Calculated properties

* H2O adsorbed on Rh(211) precovered with 1.7 (MeCp) per nm², 1.78 nm² cell: rev-vdW-DF2 (remark: this method missed its lab check on clean surfaces; the layer rearranges into a lower form than its reference) adsorption energy (negative if bound) -0.54 eV